{"formula": "YAl3N4", "sg": "Cm", "case": "Cd on Al's site, an ordered alloy, on the 2a site with 4 N neighbours at a mean 1.96 Å", "xc": "DD-RSH-CAM", "shortest Cd–N bond length, q = +1 [angstrom]": 2.22, "cadmium displacement from the lattice site in the +1 charge state [angstrom]": 0.16, "shortest Cd–N bond length, q = 0 [angstrom]": 2.21, "cadmium displacement from the lattice site in the 0 charge state [angstrom]": 0.19, "shortest Cd–N bond length, q = -1 [angstrom]": 2.24, "cadmium displacement from the lattice site in the -1 charge state [angstrom]": 0.06}